Computed values

When La<sub>2</sub>AgGa<sub>3</sub> [P3m1, trigonal] is calculated with DFT (r2SCAN), the free-carrier plasma energy without interband screening is 1.60 eV, the minimum principal-axis bare plasma energy ħω_p,min is 1.19 eV, the first (lowest) plasmon energy is 12.49 eV, the absorptance averaged over the solar spectrum in the opaque limit is 43 %, the daylight transmission at 10 nm thickness is 20 % and the spectral width of the indefinite-permittivity range is 0.00 eV.

We ran DFT (r2SCAN) on ZrNb<sub>3</sub>In<sub>2</sub>C<sub>2</sub> [P3m1, trigonal] and found that its elastic constant C<sub>11</sub> is 295 GPa, its elastic constant C<sub>12</sub> is 89.9 GPa, its elastic constant C<sub>13</sub> is 97.5 GPa, its elastic constant C<sub>33</sub> is 276 GPa, its elastic constant C<sub>44</sub> is 102 GPa and its elastic constant C<sub>14</sub> is -0.5 GPa.

We ran r²SCAN+rVV10 on BaCaZnSe<sub>3</sub> [Cmcm, orthorhombic] and found that its elastic constant C<sub>11</sub> is 88.8 GPa, its elastic constant C<sub>12</sub> is 32.5 GPa, its elastic constant C<sub>13</sub> is 17.1 GPa, its elastic constant C<sub>22</sub> is 66.4 GPa, its elastic constant C<sub>23</sub> is 19.5 GPa and its elastic constant C<sub>33</sub> is 67.2 GPa.

We ran r²SCAN+rVV10 on Cu<sub>3</sub>TiTe<sub>4</sub> [P-43m, cubic] and found that its interband part of Im ε(ω) at a photon energy of 0.5 eV is 8.9, its interband part of Im ε(ω) at a photon energy of 0.75 eV is 3.1, its interband part of Im ε(ω) at a photon energy of 1 eV is 4.0, its interband part of Im ε(ω) at a photon energy of 1.25 eV is 1.8, its interband part of Im ε(ω) at a photon energy of 1.5 eV is 1.6 and its interband part of Im ε(ω) at a photon energy of 2 eV is 9.4.